First-principles data

Task: estimate the HSE06 hybrid DFT result for a (110)-oriented surface of tetragonal cadmium zinc sulfide (CdZnS2) (I-42d, #122) (slab thickness = 6.0 Å).
Answer: average nearest-neighbour interatomic distance 2.335 Å, slab thickness between the outermost nuclei 4.441 Å and separation of the closest pair of atoms 2.257 Å

Q: What does r2SCAN meta-GGA give for a (110)-oriented surface of tetragonal Mg8La intermetallic (I4/mmm, #139) (slab thickness = 13.6 Å)?
A: The average nearest-neighbour interatomic distance is 3.153 Å, the slab thickness between the outermost nuclei is 11.58 Å and the separation of the closest pair of atoms is 3.048 Å.

Q: What does r²SCAN+rVV10 give for a two-dimensional crystal of orthorhombic CrTlO2Cl2 (Pmm2, #25) (2-layer-thick film)?
A: The average nearest-neighbour interatomic distance is 2.199 Å, the thickness between the outermost atoms is 13.76 Å and the mean interlayer distance is 8.159 Å.

Task: estimate the r2SCAN meta-GGA result for the (100) surface of Ce2Pd2Pb (P4/mbm) (3.9 Å film).
Answer: average nearest-neighbour interatomic distance 2.864 Å, slab thickness between the outermost nuclei 2.440 Å and separation of the closest pair of atoms 2.800 Å